Simulation summary

crystal	symmetry	case	theory	remark	V/N [A^3/atom]
BeCdO2	I-42d	-	SCAN+rVV10	-	10.3
PrAuGe	P63mc	-	optPBE-vdW	-	23.3
Zr3S2Se4	R3	under uniaxial strain of +1% in the [0001] direction	HSE06+D3	-	25.3
LiZrSe2	P-3m1	-	PET-MAD-S 1.6 (machine-learned potential)	-	20.2
LaNi2In	R-3m	-	HSE06	-	20.0
Zn3InGaSe6	R3m	-	r2SCAN+D3(BJ)	-	23.6
Sr4MgAg	P4/mmm	-	PBEsol	-	38.1
Be2SSe	I-42d	-0.8% uniaxial strain along [100]	r2SCAN	-	15.7
InGa3As4	Pm	-	PBEsol	-	24.0
NaAcSbH	P-6m2	+2% uniaxial strain along [0001]	HSE06	-	23.9
BeCu2I4	I-42m	-	PBEsol	-	28.2
CuBiOTe	P4/nmm	under uniaxial strain of -1.5% in the [100] direction	PBEsol	-	18.9
Ru5Al2	R-3m	-	PBEsol	-	13.6
Sb3AsS2Se4	Cm	-	r2SCAN+D3(BJ)	-	25.5
PdCu2	C2/m	under uniaxial strain of +2.4% in the [100] direction	MACE-MPA-0 (machine-learned potential)	-	13.3
Au4AgSn3	Pmm2	under uniaxial strain of +1% in the [001] direction	optB88-vdW	doubtful: it relaxed to a cell whose proportions differ from the given one's by over 8%	23.4